| Formula | Symmetry | Theory | ΔEf [eV atom⁻¹] | observed |
|---|---|---|---|---|
| rhombohedral Sr₇Zr(BO₃)₆ | R3̄ | r2SCAN | -3.12 | - |
| elpasolite K₂NaCrF₆ | - | r2SCAN+U | -3.15 | - |
| tetragonal La₂Ag₂O₂TeSe | P4mm | r2SCAN | -2.16 | - |
| tetragonal MgCd₄Se₅ | I4̄ | r2SCAN+rVV10 | -0.87 | - |
| rock-salt AlN | - | r2SCAN | -1.46 | AlN (hexagonal, P63mc): formation enthalpy -318 kJ/mol (298 K) |
| monoclinic CuMg(SO₄)₂ | P2₁/c | r2SCAN | -1.68 | - |
| tetragonal Sc₂IrO₆ | P4₂/mnm | r2SCAN | -2.42 | - |
| monoclinic Cs₂UTe₃ | C2/m | r2SCAN+rVV10 | -1.21 | - |
| calcium ferrite-type CaAl₂O₄ | Pnma | r2SCAN | -3.29 | CaAl2O4 (orthorhombic): formation enthalpy -2326 kJ/mol |
| Zr₂InC MAX phase | - | r2SCAN | -0.83 | - |
| cubic ZnSO₄ | F4̄3m | r2SCAN | -1.47 | ZnSO4 (phase not stated): formation enthalpy -982.8 kJ/mol (298 K, anhydrous) |
| NaFe3(SO4)2(OH)6 | C2 | r2SCAN+U | -1.54 | - |
| orthorhombic MgGaVO₄ | Imma | r2SCAN+U | -2.60 | - |
| monoclinic Ag₂B₂Se₃S | C2 | r2SCAN | -0.18 | - |
| tetragonal AgIn₃P₂Te₂ | P4̄m2 | r2SCAN+rVV10 | -0.31 | - |
| beta-Mg₂P₂O₇ | - | r2SCAN | -2.77 | - |
| orthorhombic CsHoCoSe₃ | Cmcm | r2SCAN+rVV10 | -1.48 | - |
| monoclinic NiV₄S₈ | C2/m | r2SCAN | -1.03 | - |
| tetragonal MnCuAs | - | r2SCAN | -0.24 | - |
| orthorhombic IrGeP | Pmn2₁ | r2SCAN | -0.54 | - |
| monoclinic Cr₂TiS₄ | C2/m | r2SCAN | -1.22 | - |
| rhombohedral Gd₂CCl | R3̄m | r2SCAN | -1.28 | - |
| La2Pt2O7 | Fd-3m | r2SCAN | -2.12 | - |
| monoclinic AlCl₃ | C2/m | r2SCAN+rVV10 | -1.86 | formation enthalpy -704.2 kJ/mol (298.15 K) |
| ZrFeP | Pnma | r2SCAN | -1.02 | - |
| orthorhombic BaNb₂O₆ | Pmma | r2SCAN | -3.08 | - |
| orthorhombic Sr₃Ni₂O₅ | Immm | r2SCAN+U | -2.23 | - |
| trigonal CaVTeO₆ | P3̄1c | r2SCAN | -2.21 | - |
| Sr2BiSbO6 | C2/m | r2SCAN | -2.23 | - |
| hexagonal Fr₃V₂Br₉ | P6₃/mmc | r2SCAN+U+rVV10 | -1.53 | - |
| monoclinic In₂ZrF₆ | C2/m | r2SCAN+rVV10 | -3.05 | - |
| defect chalcopyrite HgAl₂S₄ | - | r2SCAN | -0.99 | - |